DFT results

At the RPBE//rev-vdW-DF2 level, the reaction Mo((CH3)3CN)2(N(CH3)2)2* → Mo(CH3C(CH2)(CH3)N)((CH3)3CN)(N(CH3)2)2* + H* on Mo(110) precovered with 9.1 NH per nm² (A = 1.75 nm²) (remark: the layer rearranges into a higher form than its reference, and a lower one may exist; getting through the layer probably has a higher barrier) shows a transition-state energy referenced to the vapor-phase reactant of 3.98 eV.
According to PBEsol ΔSCF on r²SCAN geometries, an Al atom (bonded to 8 Ti at 2.75 to 3.11 Å and 2 Hf at 3.01 to 3.22 Å; in the electrode's outer plane) in a stack of HfO2 (amorphous) contacted on both sides by Ti3AlC(001) (remark: atoms' shifts narrowly missed their lab check; one small model of the interface; the stack's own moments are left out; the frozen core made Al's shifts 12% off in test molecules) has an EB(Al 2p) − mean EB(Al 2p, electrode interior) of -0.18 eV, an initial-state contribution to the Al 2p core-level shift relative to the mean line inside the electrode of -0.06 eV and a final-state term of ΔEB(Al 2p) relative to the mean EB in the electrode interior of -0.12 eV.
According to HSE06-D3//r²SCAN+rVV10, AlCl3 adsorbed on amorphous Si3N4 (F: 4.3 nm⁻², NH: 4.3 nm⁻²) (molecular adsorption, coverage 0.86 nm⁻²) (remark: not checked against measurements; one small patch, and a learned potential made the glass; the surface is metastable, as it has a lower form) has an E_ads (vs. ½ Al2Cl6) of -1.18 eV.
At the HSE06 on r²SCAN+rVV10 geometries level, the (11-20)-plane 180° domain wall of wz-Al0.917Mg0.042Zr0.042N (armchair inversion domain wall, one random 240-site supercell) (remark: not checked against measurements) shows a domain wall formation energy per unit area of 259 mJ/m² and a mean domain-wall motion barrier (rigid planar wall, one step) of 283 mJ/m².
At the HISS level, interstitial H near the interface of SiO2 on the polar faces of 4H-SiC (model 3) (5.0 Å into the 4H-SiC from interface 1, the Si face, (0001), of 4H-SiC against SiO2, bonded to 1 C + 1 Si at charge +1, bonded to 4 Si at charge -1, Fermi level at the VBM of 4H-SiC, against H2 molecules) (remark: one site in one model; not checked against measurements) shows an E^f (q = +1) of 0.22 eV and an E^f (q = 0) of 3.18 eV.
At the detailed balance with unit sticking on RPBE//rev-vdW-DF2 level, Ru(EtCp)(dmpd) adsorbed on Ru(10-15) (dmpd: 2,4-dimethylpentadienyl) (remark: the same calculation in rev-vdW-DF2 missed its lab check on binding energies) shows a desorption rate constant at 200 °C, log10(k/s⁻¹) of 1.2, a desorption rate constant at 300 °C, log10(k/s⁻¹) of 4.0 and a desorption rate constant at 400 °C, log10(k/s⁻¹) of 6.0.
According to r²SCAN with half a core hole, an O atom (neighbours Ga at 1.87 Å (which has 4 O), Zn at 1.93 Å (4 O), In at 2.08 Å (5 O); 2.76 Å from the defect) at an O vacancy (charge +2; the missing O was bonded to 2 In and 1 Zn; nearest metals Zn at 2.0 Å, In at 2.1 Å, In at 2.3 Å, Zn at 2.7 Å and Zn at 3.1 Å) in am-InGaZnO4 (broadened by 1 eV, energy scale aligned to the experimental peak of ZnO) (remark: such values missed their lab check; a learned potential made the glass) has a photon energy at which the O K-edge absorption cross section first reaches 0.25 Mb of 531.93 eV, a normalized first moment of the O K-edge XAS spectrum over 528–548 eV of 538.74 eV, an O K-edge XAS peak position (1st of 2 peaks) of 536.9 eV and an O K-edge XAS peak position (peak 2 of 2) of 545.4 eV.
At the transition-state theory on r²SCAN+rVV10 level, the reaction HfCp(NMe2)3 → C11H22HfN3* + H* (by C-H scission; HfCp(NMe2)3 = (cyclopentadienyl)tris(dimethylamido)hafnium) at a full inhibitor layer of trimethylamine (bound by NMe3 → C3H8N* + ½ H2; 3.4 per nm²), less one molecule per cell, on bare W(110) surface (cell footprint 1.48 nm², gas pressure set to 10 Pa) (remark: not checked against measurements; with estimated vibrations) shows a kB T² d ln k/dT for the reaction from the adsorbed state at 250 °C of 0.72 eV, a log10(A / s⁻¹) for the reaction from the adsorbed state at 250 °C of 8.2, a lg(k/s⁻¹) for the reaction starting from the adsorbed state, 250 °C of 1.3, a decadic logarithm of the reverse reaction rate constant, k in s⁻¹, at 250 °C of 5.9 and a lg of the reactive collision probability at the surface at 250 °C of -8.6.
According to B3LYP-D4/C-PCM, the reaction of the OH⁻ anion with SiH2(OH)–SnH3 (model compound for SiGeSn) that cleaves the Si–Sn linkage in water (3 extra explicit H2O, [etchant] = 1 M, associative pathway) (remark: this method missed its lab check) has a free energy rise between the two structures that determine the ωB97M-V barrier (25 °C) of 65.9 kJ mol⁻¹.
According to HISS + transition-state theory with a kT/h prefactor, trivalent Si (one dangling bond, neighbors Ge, O and Si) near the interface between SiO2 and (001)-oriented Si0.5Ge0.5 epitaxially strained to Si (0.7 Å into the Si0.5Ge0.5 from interface 2, total charge 0, reaction: Si• + H2 → Si-H + H) (remark: one path at one site in one model; the released atom ends up bonded, not free; the same calculation in HSE06 missed its lab check) has a log10(k_forward [s⁻¹]), ZPE included, at 125 °C of 6.8, a log10(k_forward [s⁻¹]), ZPE included, at 400 °C of 9.5, a zero-point-corrected log10 of the reverse reaction rate in s⁻¹ at 125 °C of 5.6 and a zero-point-corrected log10 of the reverse reaction rate in s⁻¹ at 400 °C of 8.8.
According to HSE06, Co on Zr's site in monoclinic ZrO2 (P21/c) (in its lowest form at each charge) (remark: not checked against measurements) has a defect relaxation volume in charge state -1 at EF = E_VBM of -2.7 Å³ and an Ω_rel for q = -1 with EF at the conduction-band minimum of -2.1 Å³.
At the r²SCAN+rVV10 level, B3-type Al0.67Sc0.33N with In at 2.08% cation-site occupancy (relaxed lattice parameters and positions (zero stress), one Al31Sc16InN48 SQS, no configurational averaging) shows an average QTAIM atomic charge of Al of 2.48 e, an average QTAIM atomic charge of Sc of 1.87 e, an average QTAIM atomic charge of In of 1.46 e and an average QTAIM atomic charge of N of -2.26 e.